When the weberite-type NbLa3O7 (110) surface (space group Pnma) (half a layer of O termination above O, O, 2 O, 2 O, 2 La, La2Nb2, 2 La, 2 O, 2 O, O, O, 2 O and O) is calculated with r2SCAN, the filled surface-state position with respect to the VB maximum is 0.16 eV and the direction-averaged surface stress (tensile positive) is 1.5 N/m.